DFT results

| Compound | Case | Theory | Calculated widest gap near the Fermi level [eV] | Calculated gap between filled and empty levels [eV] |
|---|---|---|---|---|
| SnAu2F8 | sheet | hybrid DFT (HSE06) | 3.326 | 3.326 |